1. InLa2Zn3Al4 (P-4m2): r2SCAN meta-GGA room-temperature resistivity 18 μΩ-cm